First-principles data

Compound; Symmetry; System; Functional; Result
AlZnPSe; R3m; -; DFT-LDA; volume per atom 20.8 Å³/atom
Co2ZrP2; P-3m1; +2% [11-20] uniaxial strain; DFT-LDA; electronic density of states near the Fermi level (within about 0.2 eV) 0.845 states/eV per atom